## TaCd<sub>3</sub> [#123], W dopant on a Ta site (W<sub>Ta</sub>), +0.5% (001) epitaxial strain, dopant fraction 1/8
WC results
density of states within about 0.4 eV of the Fermi level: 0.365 states/eV per atom

## ordered Ta<sub>0.5</sub>Nb<sub>0.5</sub>C [#123], B dopant on a C site (B<sub>C</sub>) (next to 4 Nb and 2 Ta), 1 out of 16
TPSS results
density of states within about 0.4 eV of the Fermi level: 0.339 states/eV per atom